crystal; symmetry; case; method; remark; result
Hg2PI; R3m; +2.4% uniaxial strain along [11-20]; PBE+D3(BJ); -; "lattice constant a 4.354 Å; lattice constant c 22.95 Å; density 7.259 g/cm³; mean distance to the nearest neighbour 2.610 Å; shortest distance from Hg to its first shell of neighbours 2.443 Å; longest distance from Hg to its first shell of neighbours 2.550 Å"
Mo3WS4Se4; P3m1; -1.2% biaxial strain in the (0001) plane; PBE+D3(BJ); -; "lattice constant a 3.174 Å; lattice constant c 24.97 Å; density 6.983 g/cm³; mean distance to the nearest neighbour 2.449 Å; shortest distance from Mo to its first shell of neighbours 2.396 Å; longest distance from Mo to its first shell of neighbours 2.517 Å"
NbTi2HfN4; Pmm2; at 1.5 GPa; PBE; -; "lattice constant a 3.075 Å; lattice constant b 4.382 Å; lattice constant c 6.184 Å; density 8.431 g/cm³; mean distance to the nearest neighbour 2.145 Å; shortest distance from Nb to its first shell of neighbours 2.181 Å"
AlB3N4; Imm2; -; PBE+D3(BJ); -; "lattice constant a 2.639 Å; lattice constant b 12.72 Å; lattice constant c 4.708 Å; density 2.425 g/cm³; mean distance to the nearest neighbour 1.500 Å; shortest distance from B to its first shell of neighbours 1.367 Å"
BiAsSb6Se12; Pm; -0.5% biaxial strain in the (001) plane; PBE+D3(BJ); -; "lattice constant a 6.926 Å; lattice constant b 3.985 Å; lattice constant c 18.91 Å; density 6.289 g/cm³; mean distance to the nearest neighbour 2.786 Å; shortest distance from Bi to its first shell of neighbours 2.887 Å"
NiPdCoMn; Pmm2; +4.5% biaxial strain in the (001) plane; PBEsol; -; "lattice constant a 2.754 Å; lattice constant b 3.717 Å; lattice constant c 5.066 Å; density 8.932 g/cm³; mean distance to the nearest neighbour 2.439 Å; shortest distance from Mn to its first shell of neighbours 2.402 Å"
AlAgPtCo; P4mm; -; PBE; doubtful; "lattice constant a 2.867 Å; lattice constant c 7.024 Å"
ZnSnS2; P4mm; -; rev-vdW-DF2; -; "lattice constant a 4.822 Å; lattice constant c 3.861 Å; density 4.591 g/cm³; mean distance to the nearest neighbour 2.510 Å"